Simulation summary

Formula	Space group	System	Method	Remark	Isotropic component of the boron-11 hyperfine interaction [MHz]	¹¹B anisotropic hyperfine constant b (A∥ = a + 2b) [MHz]
h-boron nitride	P63/mmc	substitutional C on the B site neighboring a B vacancy, at the measured lattice, charge 0, spin 1, about Cs symmetry, nucleus: B with 3 N at 1.40 to 1.45 Å, 1.4 Å from the atom with the most spin	HSE	not fully relaxed; in a test radical the isotropic part was over 25% off the all-electron value	-4.37	3.50